Calculated properties

* Mg3 Pt4 Sn1 (space group I4/mmm): r²SCAN shear modulus 65.1 GPa, Young's modulus 170 GPa, Poisson ratio 0.31, density 12.6 g/cm³, hydrostatic bulk modulus 147 GPa, universal anisotropy index 0.50
* O5 Ti2 V1 (space group Cmcm): r²SCAN+U shear modulus 74.2 GPa, Young's modulus 197 GPa, Poisson ratio 0.33, density 4.06 g/cm³, hydrostatic bulk modulus 189 GPa, universal anisotropy index 0.33
* Co2 Cu3 Zr3 (space group P-62m): r²SCAN shear modulus 50.4 GPa, Young's modulus 134 GPa, Poisson ratio 0.33, density 7.71 g/cm³, hydrostatic bulk modulus 130 GPa, universal anisotropy index 0.37
* Cr1 F6 Sr1 (space group R-3): r²SCAN+U shear modulus 8.5 GPa, Young's modulus 20.9 GPa, Poisson ratio 0.24, density 3.53 g/cm³, hydrostatic bulk modulus 12.3 GPa, universal anisotropy index 47
* C1 Cr1 Ga1 Mn1 (space group P-3m1): r²SCAN shear modulus 112 GPa, Young's modulus 271 GPa, Poisson ratio 0.21, density 6.92 g/cm³, hydrostatic bulk modulus 154 GPa, universal anisotropy index 0.02
* C4H3CuI2N2 (space group P21/c): r²SCAN+rVV10 shear modulus 7.2 GPa, Young's modulus 19.3 GPa, Poisson ratio 0.35, density 3.53 g/cm³, hydrostatic bulk modulus 16.5 GPa, universal anisotropy index 8.6
* N6 Sc5 V1 (space group C2/m): r²SCAN shear modulus 154 GPa, Young's modulus 372 GPa, Poisson ratio 0.21, density 4.56 g/cm³, hydrostatic bulk modulus 212 GPa, universal anisotropy index 0.15
* Ca2BiSnO6 (space group R3): r²SCAN shear modulus 59.7 GPa, Young's modulus 156 GPa, Poisson ratio 0.30, density 6.03 g/cm³, hydrostatic bulk modulus 129 GPa, universal anisotropy index 0.19
* BaPdCuAl (space group R3m): r²SCAN shear modulus 20.8 GPa, Young's modulus 55.7 GPa, Poisson ratio 0.34, density 5.87 g/cm³, hydrostatic bulk modulus 55.9 GPa, universal anisotropy index 1.7
* Ag2 In1 Sr2 (space group C2/c): r²SCAN shear modulus 16.4 GPa, Young's modulus 43.4 GPa, Poisson ratio 0.32, density 5.93 g/cm³, hydrostatic bulk modulus 39.8 GPa, universal anisotropy index 0.23
* Cu2 Pd4 Zr3 (space group C2/m): r²SCAN shear modulus 50.5 GPa, Young's modulus 136 GPa, Poisson ratio 0.35, density 9.20 g/cm³, hydrostatic bulk modulus 153 GPa, universal anisotropy index 1.2
* La1 N1 P1 Rh1 (space group P4/nmm): r²SCAN shear modulus 85.7 GPa, Young's modulus 220 GPa, Poisson ratio 0.28, density 7.53 g/cm³, hydrostatic bulk modulus 165 GPa, universal anisotropy index 0.20